crystal	space group	case	functional	remark	E_surf [J/m²]	observed
CuNiSeTe(11-20) surface	R3m, No. 160	5.5 Å thick	GGA-PBEsol	-	0.74	-
IrInBi(110) surface	F-43m, No. 216	11.4 Å thick	PET-OMAD-S (machine-learned potential)	-	0.83	-
FeNi2	I4/mmm	(110) surface, 8.9 Å film	LDA	doubtful: it includes the strain energy of another functional's geometry	2.89	-
CdBe4Se5(100) surface	I-4m2, No. 119	7.4 Å thick	LAK	doubtful: it includes the strain energy of another functional's geometry	0.43	-
FeNiSe2(11-20) surface	P-3m1, No. 164	5.4 Å thick	optB86b-vdW	doubtful: it includes the strain energy of another functional's geometry	0.82	-
CoAgSb2(10-10) surface	P-3m1, No. 164	7.0 Å thick	SevenNet-0 (machine-learned potential)	-	0.56	-
cubic strontium fluoride(311) surface	-	10.4 Å thick	PET-MAD-S 1.6 (machine-learned potential)	-	1.02	SrF2 (fluorite, Fm-3m): surface energy = 0.42 J/m² (controlled cleavage)
NiAs-type nickel bismuthide(11-20) surface	-	8.2 Å thick	GGA-PBEsol	-	0.93	-
Cs2PtH3F3(110) surface	Fmm2, No. 42	9.3 Å thick	PET-MAD-S 1.6 (machine-learned potential)	-	0.21	-
L10 AuCu(110) surface	P4/mmm, No. 123	8.2 Å thick	r²SCAN	doubtful: it includes the strain energy of another functional's geometry	1.31	-
HfVO4(010) surface	Cmmm, No. 65	13.3 Å thick	GGA-PBE	-	0.52	-
MgZnO2(11-20) surface	P-6m2, No. 187	5.2 Å thick	LDA	doubtful: it includes the strain energy of another functional's geometry	1.53	-
zirconium oxysulfide(001) surface	P213, No. 198	11.5 Å thick	GGA-PBE	-	1.32	-
MnP-type nickel germanide(001) surface	-	5.8 Å thick	PET-OMat-S (machine-learned potential)	-	1.18	-
MnFeAl2Sn2(001) surface	P-4m2, No. 115	17.9 Å thick	GGA-PBE	doubtful: it includes the strain energy of another functional's geometry	0.86	-
ScGaN2	P3m1	(11-20) surface, 6.7 Å film	GGA-PBEsol	-	1.46	-
WMo2AlN4	Cm	(010) surface, 4.6 Å film	GGA-PBE	-	1.20	-
SrCaPCl(110) surface	P4/mmm, No. 123	9.1 Å thick	r²SCAN	-	0.34	-
CoRh(110) surface	P4/mmm, No. 123	7.5 Å thick	LDA	doubtful: it includes the strain energy of another functional's geometry	3.15	-
hexagonal sodium bismuthide(10-10) surface	P63/mmc, No. 194	9.4 Å thick	LDA	doubtful: it includes the strain energy of another functional's geometry	0.60	-
KFe2As2(101) surface	I4/mmm, No. 139	3.6 Å thick	GGA-PBE	-	0.79	-
GeSnSSe(11-20) surface	R3m, No. 160	4.0 Å thick	LDA	doubtful: it includes the strain energy of another functional's geometry	0.38	-
LiAuSn2(10-10) surface	P-3m1, No. 164	11.3 Å thick	rev-vdW-DF2	doubtful: it includes the strain energy of another functional's geometry	0.76	-
NaSnP	P63mc	(11-20) surface, 5.8 Å film	GGA-PBE	doubtful: it includes the strain energy of another functional's geometry	0.47	-